Simulation summary

## SiO2 on 4H-SiC(11-20), C atom (bonded to 1 O at 1.36 Å and 2 Si at 1.83 to 1.84 Å; 2.2 Å from the defect's centre; 0.8 Å into the 4H-SiC from the interface) at a Si dangling bond (backed by three C) with added F (charge +1; spin moment 1 μB; at the interface) in a stack
hybrid DFT (HSE06) results
remark: one small model of the interface; includes a wider rearrangement of the stack
IAO-derived net atomic charge q(C) in the ground state: -0.43 e